Calculated properties

Formula  System  Theory  Sn 5s share of the extra electron's orbital in the relaxed anion [%]  Sn 5p share of the extra electron's orbital in the relaxed anion [%]  Cl 3p share of the extra electron's orbital in the relaxed anion [%]  N 2p share of the extra electron's orbital in the relaxed anion [%]  Root-mean-square radius of the extra electron's orbital in the relaxed anion [Å]
gaseous SnCl2(NH2)  name: amidodichlorotin  ωB97M-V//ωB97X-D3(BJ)  30  28  26  10  2.1